{"formula": "reduced-density amorphous InGaZnO4 (ρ = 5.53 g cm⁻³)", "case": "Zn atom (bonded to 5 O at 1.93 to 2.45 Å), quenched, defect-free, sample ID 5", "xc": "LAK on r2SCAN geometries", "remark": "such values missed their lab check; a learned potential made the glass", "⁶⁷Zn quadrupole coupling constant (C_Q) [MHz]": -32.7}
{"formula": "TaBr5* + AlCl3* -> AlBrCl3* + TaBr4* on Al-terminated Al3Ta (110)", "xc": "rev-vdW-DF2", "remark": "this method puts whole depositions too far uphill", "ΔrE for separately adsorbed species [eV]": -0.95}
{"formula": "freestanding 6-cation-layer (100) slab cleaved from bulk C2/m β-Ga2O3", "case": "hkl for a 12.2 × 3.0 × 5.8 Å cell, 2×1 in-plane cell, +4 H2O per face per 35 Å²", "xc": "r2SCAN+rVV10", "remark": "not checked against measurements", "mean Bader charge on H2O at the surface with no bonds to cations [e]": 0.00, "average bond length d_avg between surface H2O and its 1 coordinating cation [Å]": 2.04, "mean Bader charge qB of surface H2O ligands bound to 1 metal centre [e]": 0.03}
{"formula": "Al7BN8", "sg": "Cm, #8", "case": "germanium on the boron site, atomically ordered alloy", "xc": "r2SCAN meta-GGA", "number of singly occupied orbitals in the +1 charge state": 0.0, "number of singly occupied orbitals in the 0 charge state": 1, "number of singly occupied orbitals in the -1 charge state": 0.0}
{"formula": "Ta(110) slab with a single O-for-Ta substitution at 4.6 Å depth", "case": "O moves off-site on relaxation", "xc": "rev-vdW-DF2", "remark": "this method missed its lab check on pure metals", "energy to replace one tantalum atom with oxygen, using gaseous H2O minus H2 as the source and solid tantalum as the sink [eV]": 0.40}
{"formula": "CH3C(C)NC on Ni(111)", "xc": "rev-vdW-DF2", "remark": "this method missed its lab check", "formation energy relative to CH4(g), NH3(g) and H2(g) [eV]": 4.97}
{"formula": "gas-phase reaction CHBr3 → CBr3 + H", "xc": "PBE0-D3(BJ)", "reactant C-H distance to the leaving group [Å]": 1.082, "total Wiberg-Mayer bond index to the leaving ligand": 0.91, "relaxed force constant of the breaking bond [N/m]": 560, "sum of Bader atomic charges over the leaving ligand in the reactant [e]": 0.13, "electronic dissociation energy to frozen fragments [kJ/mol]": 417}
{"formula": "L21 GaZrNi2", "case": "geometry optimized at the r²SCAN level", "xc": "LAK", "remark": "the lattice has imaginary phonons at 295 K in one or more functionals", "⟨vF⟩ [×10⁵ m/s]": 3.45}